Computed values

Q: What does r²SCAN give for the Ta-H pair (Ta on Cu's site and interstitial H) in Cu [Fm-3m] (108-site supercell) (remark: not checked against measurements)?
A: The binding energy of the lowest-energy configuration found (positive = attractive) is 0.053 eV.